DFT results

| Compound | Space group | Case | Functional | Remark | Isotropic part of the ¹¹⁵In hyperfine interaction [MHz] | b(¹¹⁵In) (A∥ = a + 2b) [MHz] |
|---|---|---|---|---|---|---|
| bixbyite In2O3 | Ia-3 | Tc incorporated on the In sublattice (TcIn), charge +1, spin 3/2, on the In site with 6 O at a mean 2.18 Å, about S6 symmetry, nucleus: In with 6 O at 2.12 to 2.27 Å, 3.35 Å from the atom with the most spin, mean of 6 alike | r²SCAN on HSE06 geometries | the isotropic part lacks core polarization | 79.7 | 2.00 |
| InP | - | Ga incorporated on the P sublattice (GaP), charge 0, spin 1, about C3v symmetry, nucleus: In with 4 P at 2.55 to 2.56 Å, 6.55 Å from the atom with the most spin, mean of 3 alike | HSE06 | the ground state is unsure; the isotropic part lacks core polarization | 11.3 | 2.08 |